Computed values

Crystal  Symmetry  Theory  Plasma frequency ωp [eV]  √⟨v_F²⟩ [×10⁵ m/s]  Electrical resistivity times electron MFP [×10⁻¹⁶ Ω m²]  Plasma frequency along the direction where it is lowest [eV]  Largest principal plasma frequency [eV]  Resistivity × MFP along the best axis [×10⁻¹⁶ Ω m²]
Ga5Ru6Nb  Cmmm  r2SCAN meta-GGA  4.31  3.78  12.0  3.80  4.71  10.7